| crystal | space group | system | method | remark | result |
|---|---|---|---|---|---|
| AlCrO3 | R-3 | - | HSE06 | - | computed bandgap energy 5.36 eV |
| Sr$_{9}$Bi$_{3}$Ir$_{8}$O$_{36}$ | R3 | - | r²SCAN | - | density 6.80 g/cm3; energy relative to the most stable decomposition products 73 meV/atom; cohesive energy (E$_{coh}$) 4.89 eV atom⁻¹ |
| (0001) NaLiTlMgSbSe$_{4}$ surface | R3m | - | r²SCAN | - | specific surface energy 0.18 J m-2 |
| WRe3ON7H4 | Pmc21 | - | r²SCAN+rVV10 | - | ΔE$_{f}$ -0.51 eV atom⁻¹ |
| (11$\bar{2}$0) YZrOs$_{4}$ surface | P6$_{3}$mc | - | r²SCAN | - | specific surface energy 2.49 J m-2 |
| Cu$_{2}$AuO$_{3}$ | P2/m | - | r²SCAN | - | ΔE$_{f}$ -0.48 eV atom⁻¹ |
| Ni$_{3}$Ru$_{2}$Al$_{6}$ | Immm | - | LDA | - | bulk modulus 177 GPa |
| Sc$_{4}$NiPd$_{3}$ | Im$\bar{3}$m | - | r²SCAN | - | bulk modulus 120 GPa |
| Zr$_{3}$Pt$_{10}$Au$_{2}$ | P3m1 | - | PBEsol | - | net magnetization 0.00 μB per atom |
| CrPaO$_{5}$ | P2$_{1}$/c | - | r²SCAN | - | ΔE$_{f}$ -2.90 eV atom⁻¹ |
| RhPt$_{3}$Sb$_{4}$ | P$\bar{3}$m1 | slab: large | RPBE | −0.32 eV on another face | RPBE adsorption energy of S -0.01 eV |
| Y$_{3}$Ge$_{7}$ | Cmmm | - | r²SCAN | - | net magnetization 0.00 μB per atom |